Simulation summary

Q: What does r2SCAN+D3(BJ)-ATM give for the (110) surface plane of orthorhombic Sr₂MgBi₂ (#36) (9.4 Å thick layer)?
A: The electron affinity is 2.35 eV.

Task: estimate the PET-MAD-S 1.6 (machine-learned potential) result for trigonal Sc₂ZrN₃ (#164).
Answer: bulk modulus 209 GPa

Task: estimate the vdW-DF-C09 result for Pd substituting for Si in FeSi-type RuSi (P213) (1 in 16) (remark: doubtful: it includes the strain energy of another functional's geometry).
Answer: substitution energy 2.83 eV

Q: What does LDA give for a Sc-on-Bi substitution in trirutile MgBi₂O₆ (substituted fraction x = 1/8) (remark: doubtful: it includes the strain energy of another functional's geometry)?
A: The substitution energy is -4.24 eV.

Task: estimate the SevenNet-l3i5 (machine-learned potential) result for triclinic ordered NaInAs₀.₇₅P₀.₂₅ (#1).
Answer: transverse speed of sound in a polycrystal 1.561 km/s and elastic Debye temperature 171.9 K

Task: estimate the HSE06 result for a B-on-Si substitution (6-fold site) in benitoite-type BaSi₄O₉ (substituted fraction x = 1/8).
Answer: computed widest gap near the Fermi level 3.689 eV, computed gap between filled and empty levels 2.107 eV, net spin moment of the cell 1 μB and largest spin moment on one atom 0.615 μB

Q: What does HSE06 give for a neutral Se-site vacancy (next to 1 Hg and 3 Zn) in monoclinic ordered Hg₀.₂Zn₀.₈Se₀.₄Te₀.₆ (#8) (relative to the pure elements, supercell of 30 atoms) (remark: doubtful: it includes the strain energy of another functional's geometry)?
A: The defect formation energy is 1.86 eV.

Task: estimate the MS0 result for the (101) surface plane of tetragonal NbNi₄Al₅ (#123) (8.4 Å thick layer).
Answer: density of states within about 0.2 eV of the Fermi level 0.553 states/eV per atom

Task: estimate the r2SCAN result for rhombohedral Nb₃W (#166).
Answer: lattice constant a 9.219 Å, lattice constant c 2.829 Å, density 11.07 g/cm³, mean distance to the nearest neighbour 2.823 Å and shortest distance between two atoms 2.823 Å

Task: estimate the r2SCAN+SOC result for tetragonal BaSr₄Ca₄ (#139).
Answer: density of states within about 0.4 eV of the Fermi level 1.201 states/eV per atom

Task: estimate the r2SCAN result for tetragonal Pt₄Pd₅Ge₄ (#87).
Answer: density of states within about 0.4 eV of the Fermi level 0.317 states/eV per atom

Task: estimate the HSE06 result for Mn substituting for Ta (next to 3 Nb and 5 W) in Ta3NbW8 (P3m1) (1 in 12).
Answer: density of states within about 0.4 eV of the Fermi level 0.366 states/eV per atom

Task: estimate the r2SCAN result for neutral interstitial Zn in tetragonal La₂Pd₅Zn₂ (#123) (simulation box of 36 atoms).
Answer: largest shift of a host atom 0.820 Å

Task: estimate the r2SCAN result for trigonal YZr₃Al₈ (#156).
Answer: lattice constant a 5.325 Å and lattice constant c 8.894 Å

Task: estimate the PBEsol result for a Ti-on-Hf substitution in tetragonal MgHf₂Ga₉ (#123) (substituted fraction x = 1/8).
Answer: substitution energy 0.20 eV

Q: What does MACE-MPA-0 (machine-learned potential) give for the (010) surface plane of monoclinic BaPt₂AsSb (#11) (9.3 Å thick layer)?
A: The surface energy is 0.61 J/m².